When Co5CuGa4 in P4/mmm is calculated with PET-OMat-S (machine-learned potential), the volume is 11.8 Å³ per atom.
When V4O9 in Pnma (+1% uniaxial strain along [010]) is calculated with DFT-HSE06 (remark: doubtful: the cells may be in different spin or electronic states, so their differences needn't come from the stated change), the energy relative to the unstrained cell is -2.520 meV/atom and the uniaxial stress, positive in tension is 2.669 GPa.
We ran r2SCAN50 on MoSbF6 in #148 and found that its magnetic moment is 0.38 μB per atom.
When Au5Zn4Al intermetallic in #123 is calculated with optB88-vdW, the density of states within about 0.2 eV of the Fermi level is 0.236 states/eV per atom.
We ran DFT-PBEsol on MnFe5GeGa in Amm2 (+0.5% uniaxial strain along [010]) and found that its lattice constant a is 4.091 Å, its lattice constant b is 5.105 Å, its lattice constant c is 8.774 Å, its density is 8.636 g/cm³, its mean distance to the nearest neighbour is 2.460 Å and its shortest distance from Fe to its first shell of neighbours is 2.429 Å.
When Al3In3PSb5 in #25 is calculated with DFT-PBEsol, the formation energy is 0.05 eV per atom.
We ran DFT-r2SCAN on Ir2AlB in Cmcm and found that its density of states within about 0.2 eV of the Fermi level is 0.246 states/eV per atom.
We ran HLE16 on zircon-type lutetium orthovanadate in #141 (+1% axial strain in the [110] direction) (remark: doubtful) and found that its hole mass (harmonic mean over directions) is 5.396 m_e.
When Sc2Ni2Zn intermetallic in #71 (under biaxial strain of -2.25% in the (010) plane, other dimensions fixed) is calculated with DFT-r2SCAN, the mean distance to the nearest neighbour is 2.454 Å, the shortest distance from Zn to its first shell of neighbours is 2.441 Å and the longest distance from Zn to its first shell of neighbours is 2.441 Å.
When Nb3B2 (niobium boride) in #127 (+3% axial strain in the [110] direction) is calculated with WC, the density of states within about 0.2 eV of the Fermi level is 0.274 states/eV per atom.
When CoReO4 (cobalt rhenium oxide) in #65 is calculated with DFT-PBEsol, the volume is 9.6 Å³ per atom.
When Ti8CoPd3 in P4/mmm is calculated with MACE-MPA-0 (machine-learned potential), the formation energy is -0.42 eV per atom.
When TbNiBi in F-43m is calculated with LDA+U, the magnetic moment is 2.00 μB per atom.
We ran TASK on HfVF6 (hafnium vanadium fluoride) in #225 and found that its magnetic moment is 0.38 μB per atom.
We ran BEEF-vdW on MoNbSeTe3 in #187 and found that its volume is 26.3 Å³ per atom.
When AgAlZrTe4 (silver aluminum zirconium telluride) in #82 is calculated with SOGGA11-X, the theoretical band gap is 3.17 eV.
When TiSn2NbTe8 in P3m1 is calculated with HSE06+D3(BJ), the formation energy is -0.35 eV per atom.
When C2H8IN in #12 (at 4.5 GPa) is calculated with r2SCAN+D3(BJ) (remark: doubtful), the hole mass (harmonic mean over directions) is 2.067 m_e.
We ran LDA+U on CsKMoBr6 (cesium potassium molybdenum bromide) in #216 and found that its volume is 29.1 Å³ per atom.
We ran WC on AtIBr2 in Cmc21 (at 4 GPa) (remark: doubtful: the gap is so narrow that the bands may be crossed or inverted) and found that its theoretical band gap is 0.13 eV.
When Al6Se5S in #156 (biaxially strained by +1.5% in the (0001) plane) is calculated with rev-vdW-DF2, the theoretical smallest direct gap is 1.610 eV.
We ran HSE06+D3(BJ) on C4H6N6O3 in #15 (remark: doubtful: it includes the strain energy of another functional's geometry) and found that its formation energy is -0.09 eV per atom.
We ran DFT-PBEsol on AlCo intermetallic in #62 (using the TiCo cell parameters) and found that its density of states within about 0.2 eV of the Fermi level is 1.018 states/eV per atom.
When InMnVF6 (indium manganese vanadium fluoride) in #149 is calculated with MS-B86bl, the largest spin moment on one atom is 4.610 μB.